First-principles data

Calculations on Zr<sub>2</sub>NbTe<sub>7</sub> in I4/mmm, no. 139 with r2SCAN+rVV10 yield a net magnetic moment of 0.00 μB/atom. With r²SCAN, we obtain for Rb<sub>4</sub>Hf<sub>4</sub>Ge<sub>3</sub>O<sub>16</sub> in P1, no. 1 (gap: HSE06, wavelength: 420, thickness: 500) a calculated Kane energy of the transition across the least direct gap of 0.32 eV.